DFT results

compound & case & theory & remark & result \\
\hline
amorphous SiO$_{2}$ surface bearing 4.1 OH groups per nm² & Mo(CO)6 adsorbed on a full inhibitor layer of 1,2,4-triazole (bound by triazole + OH* → C2H2N3* + H2O; 3.4 per nm²), 1.45 nm² cell, gas at 10 Pa & transition-state theory on optB88-vdW//r²SCAN+rVV10 & not checked against measurements; one patch of a glass that a learned potential made; the slab has a lower form; with estimated vibrations & log10(θ) at adsorption-desorption equilibrium for the intact molecule, 250 °C, reactions ignored -6.2 \\
bare Ru(0001) slab & tetrakis(ethylmethylamido)hafnium adsorbed on a full inhibitor layer of pyridine (bound by pyridine → pyridine*; 2.5 per nm²), 1.57 nm² cell, gas at 10 Pa & transition-state theory on optB88-vdW//r²SCAN+rVV10 & not checked against measurements; the inhibitors move aside, over an unknown barrier; with estimated vibrations & log10(θ) at adsorption-desorption equilibrium for the intact molecule, 250 °C, reactions ignored -10.3 \\
amorphous Si$_{3}$N$_{4}$ with surface densities of 4.3 NH$_{2}$ and 4.3 NH per nm² & bis(2,4-dimethylpentadienyl)ruthenium adsorbed on a full inhibitor layer of acetic acid (bound by AcOH + NH2* → C2H3O2* + NH3; 4.3 per nm²), 1.16 nm² cell, gas at 10 Pa & transition-state theory on optB88-vdW//r²SCAN+rVV10 & not checked against measurements; one patch of a glass that a learned potential made; the slab has a lower form; with estimated vibrations & log10(θ) at adsorption-desorption equilibrium for the intact molecule, 250 °C, reactions ignored -6.0 \\
clean (100) surface of TiN & bis(ethylcyclopentadienyl)ruthenium adsorbed on a full inhibitor layer of 1,2,4-triazole (bound by triazole → C2H2N3* + ½ H2; 5.6 per nm²), 1.78 nm² cell, gas at 10 Pa & transition-state theory on optB88-vdW//r²SCAN+rVV10 & not checked against measurements; with estimated vibrations & log10(θ) at adsorption-desorption equilibrium for the intact molecule, 250 °C, reactions ignored -3.7 \\
hydroxylated monoclinic HfO2(-111), with 2.3 terminal OH and 2.3 bridging OH per nm² & tetrakis(dimethylamido)hafnium adsorbed, 1.31 nm² cell, gas at 10 Pa & transition-state theory on optB88-vdW//r²SCAN+rVV10 & not checked against measurements & log10(θ) at adsorption-desorption equilibrium for the intact molecule, 250 °C, reactions ignored 0.0 \\
bare W(110) slab & (cyclopentadienyl)tris(dimethylamido)hafnium adsorbed on a full inhibitor layer of HCOOH (bound by HCOOH → CHO2* + ½ H2; 7.4 per nm²), less one molecule per cell,, 1.48 nm² cell, gas at 10 Pa & transition-state theory on r²SCAN+rVV10 & not checked against measurements; with estimated vibrations & log10(θ) at adsorption-desorption equilibrium for the intact molecule, 250 °C, reactions ignored -6.1 \\
amorphous Al$_{2}$O$_{3}$ surface bearing 7.2 OH groups per nm² & MoCl5 adsorbed on a full inhibitor layer of 1,3-diisopropylimidazol-2-ylidene (bound by IiPr → IiPr*; 0.9 per nm²), 1.11 nm² cell, gas at 10 Pa & transition-state theory on rev-vdW-DF2//r²SCAN+rVV10 & not checked against measurements; one patch of a glass that a learned potential made; the slab has a lower form; with estimated vibrations & log10(θ) at adsorption-desorption equilibrium for the intact molecule, 400 °C, reactions ignored -2.0 \\
bare Mo(110) slab & MoO2Cl2 adsorbed on a full inhibitor layer of thiophene (bound by thiophene → C4H4S*; 2.6 per nm²), 1.54 nm² cell, gas at 10 Pa & transition-state theory on rev-vdW-DF2//r²SCAN+rVV10 & not checked against measurements; with estimated vibrations & log10(θ) at adsorption-desorption equilibrium for the intact molecule, 400 °C, reactions ignored -0.8 \\